DFT results

Na2RhGaH6 [No. 225] was studied in r2SCAN meta-GGA, where its computed band gap equals 0.00 eV.
Within r2SCAN meta-GGA, RhCuBe2 [No. 225] is found to have a phonon-limited resistivity at 300 K along the best direction in r2SCAN of 7.52 μΩ cm, a ratio of the highest to the lowest resistivity by direction in r2SCAN of 1, a phonon-limited resistivity at 77 K by Ziman's formula in r2SCAN of 0.89 μΩ cm, a rise of the phonon-limited resistivity with temperature at 300 K of 0.41 % per K, a Drude lifetime of the electrons at 300 K in r2SCAN of 11.8 fs and a plasma energy in r2SCAN of 7.42 eV.